Calculated properties

Formula & Symmetry & System & Theory & Remark & Result \\
\hline
Rh$_{2}$NiZn$_{4}$ & #139 & - & DFT (PBEsol) & - & average DOS within approximately ±0.4 eV of the Fermi level 0.261 states/eV per atom \\
Hf$_{2}$CoSb & #11 & - & hybrid DFT (HSE06) & - & average DOS within approximately ±0.4 eV of the Fermi level 0.425 states/eV per atom \\
Pt$_{3}$TeS$_{3}$Se$_{2}$ & #156 & Sb$_\text{S}$ (site 1 of 3), 1 in 12 & MS0 & - & average DOS within approximately ±0.4 eV of the Fermi level 0.198 states/eV per atom \\
LaGa & Cmcm & - & DFT (r2SCAN) & - & average DOS within approximately ±0.4 eV of the Fermi level 0.553 states/eV per atom; isotropic shear modulus μ (Hill approximation) 34.68 GPa; modulus of elasticity (Hill average) 86.96 GPa; isotropic Poisson ratio (VRH) 0.254; longitudinal wave velocity of the polycrystalline aggregate 3.925 km/s; polycrystalline shear wave velocity 2.255 km/s \\
CuMnTe$_{2}$ & #115 & neutral Cu$_\text{Mn}$, 32-atom cell & optPBE-vdW & - & average DOS within approximately ±0.4 eV of the Fermi level 0.544 states/eV per atom; electron spin polarization in an energy window around E$_{F}$ 49.41 %; net spin magnetisation per cell 26.01 μ_B; largest single-site spin moment (m$_{max}$) 3.908 μ_B \\
MgLaRu$_{2}$Ge$_{2}$ & #99 & Ag$_\text{Ru}$, 1 in 8 & BEEF-vdW & - & average DOS within approximately ±0.4 eV of the Fermi level 0.523 states/eV per atom \\
MnIr$_{3}$ & #139 & Mg$_\text{Mn}$, 1 in 8 & r2SCAN+rVV10 & - & average DOS within approximately ±0.4 eV of the Fermi level 0.769 states/eV per atom; electron spin polarization in an energy window around E$_{F}$ 1.88 %; net spin magnetisation per cell 3.001 μ_B; largest single-site spin moment (m$_{max}$) 3.547 μ_B \\
Pt$_{9}$ZnIn$_{2}$ & #123 & Ga$_\text{In}$, 1 in 4 & DFT (r2SCAN) & - & average DOS within approximately ±0.4 eV of the Fermi level 0.680 states/eV per atom \\
Sc$_{4}$GeAsTe$_{2}$ & #10 & neutral V$_\text{Sc}$ (next to 2 As, 1 Ge and 3 Te), 32-atom cell & hybrid DFT (HSE06) & - & average DOS within approximately ±0.4 eV of the Fermi level 0.142 states/eV per atom \\
LaYGe$_{3}$ & #15 & Ca$_\text{Y}$, 1 in 6 & hybrid DFT (HSE06) & - & average DOS within approximately ±0.4 eV of the Fermi level 0.404 states/eV per atom \\
CaMn$_{4}$Al$_{8}$ & #139 & - & DFT (PBEsol) & not the ground state; doubtful & average DOS within approximately ±0.4 eV of the Fermi level 0.749 states/eV per atom \\
In$_{3}$S$_{4}$ & #227 & Ni$_\text{In}$ (4-fold site), 8.33% Ni & PBEsol+SOC & - & average DOS within approximately ±0.4 eV of the Fermi level 0.198 states/eV per atom \\
ZrTiGe & #189 & - & DFT (PBEsol) & - & average DOS within approximately ±0.4 eV of the Fermi level 0.791 states/eV per atom; alloy formation enthalpy from the P$\bar{6}$2m parent compounds Zr$_{2}$Ge and Ti$_{2}$Ge 154.4 meV/atom \\
NbMo$_{3}$C$_{2}$N$_{2}$ & #187 & neutral C$_\text{N}$, 32-atom cell & r2SCAN+D3(BJ)-ATM & - & average DOS within approximately ±0.4 eV of the Fermi level 0.262 states/eV per atom \\
Ti2MnFeRh2Al2 & P-4m2 & - & r2SCAN+rVV10 & - & average DOS within approximately ±0.4 eV of the Fermi level 0.441 states/eV per atom; electron spin polarization in an energy window around E$_{F}$ -79.40 %; largest single-site spin moment (m$_{max}$) 1.498 μ_B \\
LaIrPdAs$_{2}$ & #129 & Sr$_\text{La}$, 1 in 8 & DFT (r2SCAN) & - & average DOS within approximately ±0.4 eV of the Fermi level 0.431 states/eV per atom \\